First-principles data

When the reaction Mo(CH2CHCH2)Cp(CO)2* + O* → Mo(CH2CHCH2)(CO)2* + cyclo[CH(O)CHCHCHCH]* on Mo(111) is calculated with rev-vdW-DF2 (remark: this method missed its lab check; the barrier may be far too high, as the path may not begin at the reactant's lowest pose; only an estimate, as no saddle converged), the activation barrier from reactants adsorbed at infinite separation is 1.95 eV.